Computed values

cubic NbFeCoGa (No. 216), (331) surface by r2SCAN meta-GGA → surface energy 2.38 J/m^2
triclinic VAsO5 (No. 1), (1-10) surface by r2SCAN meta-GGA → surface energy 0.17 J/m^2
orthorhombic Pt3Ge2 (No. 62), (201) surface by r2SCAN meta-GGA → surface energy 0.87 J/m^2
hexagonal Mn5Ge3C (No. 193), (11-20) surface by r2SCAN meta-GGA → surface energy 1.18 J/m^2
tetragonal KFe2OF5 (No. 123), (201) surface by r²SCAN+U → surface energy 0.61 J/m^2
cubic K2GeH6 (No. 225), (551) surface by r2SCAN meta-GGA → surface energy 0.18 J/m^2
BaSeS2 (P-421m), (211) surface by r²SCAN+rVV10 → surface energy 0.60 J/m^2
tetragonal MnCo3Ga4 (No. 123), (103) surface by r2SCAN meta-GGA → surface energy 1.58 J/m^2
orthorhombic SrCdI4 (No. 63), (100) surface by r²SCAN+rVV10 → surface energy 0.19 J/m^2
dmitryivanovite (CaAl2O4), (010) surface by r2SCAN meta-GGA → surface energy 1.54 J/m^2
hexagonal RbAg(NO3)F (No. 187), (11-21) surface by r2SCAN meta-GGA → surface energy 0.24 J/m^2
ZrNb3Fe8 (P3m1), (10-13) surface by r2SCAN meta-GGA → surface energy 2.60 J/m^2